Compound & Space group & System & Theory & Quadrupole coupling eQVzz/h of ³⁵Cl [MHz] & Net spin on the atom (in its Voronoi cell) [electrons] \\
\hline
monoclinic zirconium dioxide & No. 14 & Cl(O)–Nb(Zr) complex, charge -1, spin 1/2, on the O site with 3 Zr at a mean 2.09 Å, about C1 symmetry, nucleus: Cl with 1 Nb at 2.39 Å, 2 Zr at 2.45 to 2.61 Å and 3 O at 2.64 to 2.72 Å, part of the defect, 2.39 Å from the atom with the most spin & DD-PBE0 on HSE06 geometries & 11.4 & 0.027 \\
α-aluminum oxide & No. 167 & Ca(Al)–Cl(O) complex, charge +1, spin 1/2, about C1 symmetry, nucleus: Cl with 3 Al at 2.13 to 2.24 Å and 1 Ca at 2.51 Å, part of the defect, 6.03 Å from the atom with the most spin & r2SCAN on HSE06 geometries & 15.8 & 0.004 \\